Calculated properties

r²SCAN ΔSCF on r²SCAN+rVV10 geometries gives a C atom (in a molecule with no bond to the surface; bonded to 3 H and C; one of 8 alike) of intact adsorbed Hf(NEt2)4 on β-Si3N4(0001) with 6.0 NH2 and 6.0 NH per nm² (coverage 0.67 per nm²) (remark: its lab check passed, but had no case like this) a C 1s core ionization energy (relative to the vacuum level of the surface with no adsorbate, calibrated using one experimental peak) of 289.17 eV.